Computed values

A neutral N vacancy (site 5 of 8) in Ga2AlB5N8 in Pm (32-atom cell) was studied in GGA-PBEsol (remark: doubtful), where its theoretical largest eigenvalue gap in the neighborhood of the Fermi level equals 1.120 eV.
The (001) surface of MgAu6Zn5 in Immm (13.1 Å film) was studied in r²SCAN, where its vacuum work function equals 4.80 eV.
A (100) film of Pd8SbTe2 (about 7 Å thick (on the ordered crystal's own axes), with Se for the outermost Te) was studied in HSE (remark: doubtful), where its vacuum work function equals 4.78 eV.
Si substituting for Al in CaScAu4Al2 in R-3m (1 in 8) was studied in PET-MAD-S 1.6 (machine-learned potential), where its ΔE_sub equals 0.70 eV.
The (110) surface plane of In2O7Ti2 in C2/m, no. 12 (d_slab = 10.4 Å) was studied in GGA-PBEsol, where its ionization energy equals 7.11 eV.
CsRbTlCl5 in Imm2 was studied in optB88-vdW (remark: doubtful: it includes the strain energy of another functional's geometry), where its energy relative to the composition-weighted average of Cs2TlCl5 and Rb2TlCl5 in their I4mm forms equals 3.054 meV per atom.
The neutral Ir vacancy (site 3 of 3) in Ir3NiSi2 in P-4m2, no. 115 (24 atoms/cell) was studied in LDA, where its electronic DOS in a window of about ±0.4 eV centered on the Fermi energy equals 0.634 states/eV per atom.
Within GGA-PBEsol, F substituting for Cl in KLiPdCl6 in P312 (1 in 36) is found to have a ΔE_sub of -1.45 eV.
A 2D sheet of SSe7Sn3Ta in Pm, no. 6 (N = 2 layers) was studied in optB88-vdW, where its cleavage energy equals 0.36 J m-2.
Within rSCAN, a sheet of In4Se3S (remark: doubtful) is found to have an EA of 4.36 eV.
When Fe2O3 (α, R-3c) is measured, the electron affinity is 4.5 eV. Within HSE, the (100) surface plane of Rh2O3(II)-type iron sesquioxide (d_slab = 6.9 Å) (remark: doubtful) is found to have an EA of 4.61 eV.
Within GGA-PBEsol, the neutral Fe vacancy (site 2 of 4) in Fe15Mn in Pm-3m, no. 221 (Fe-rich limit, 32-atom supercell) is found to have an E_f of 2.45 eV.
Co3W in Pmmn, no. 59 was studied in PBEsol+DMFT, where its maximum dynamically screened moment of a d shell in the paramagnetic state equals 0.376 μB, its largest instantaneous d-electron local moment equals 1.481 μB and its effective mass enhancement equals 1.562.
A substitutional Sc impurity at the Ir site in CuAu-type IrNb (site fraction 1/16) was studied in r²SCAN, where its unit-cell edge length a equals 2.883 Å, its c equals 3.875 Å, its avg. dopant–NN distance (12 neighbors) equals 2.929 Å and its change in average atomic volume equals 1.702 %.
Within GGA-PBEsol, the (001) surface plane of Ag3Al in C2/c, no. 15 (d_slab = 11.7 Å) is found to have an electronic DOS in a window of about ±0.2 eV centered on the Fermi energy of 0.304 states/eV per atom.
Within v2-sregTM, a thin film exposing the (110) face of AuFe2Pt (with a thickness of about 8 Å) is found to have a magnetic moment per atom of 1.61 Bohr magnetons per atom.